Computed values

[Pt(C$_2$H$_3$O$_2$)(OH)$_3$(H$_2$O)$_2$] (solvent: water) (octahedral, singlet, ligand bound by 1 carboxyl O; ligand, in any protonation state: acetate) was studied in ωB97M-V/SMD//B3LYP-D4 with no outer waters, where its HOMO level equals -10.213 eV, its LUMO energy (may be a diffuse state) equals 0.178 eV, its implicit solvation energy equals -121.0 kJ/mol and its magnitude of the dipole moment equals 3.80 D. Within ωB97M-V/SMD//B3LYP-D4 with no outer waters, the [MnI(H$_2$O)$_5$]⁺ cation in water (octahedral coordination, spin sextet) is found to have a HOMO level of -8.678 eV, a LUMO energy (may be a diffuse state) of 0.382 eV, an implicit solvation energy of -356.7 kJ/mol and a dipole moment relative to the centre of mass of 17.55 D.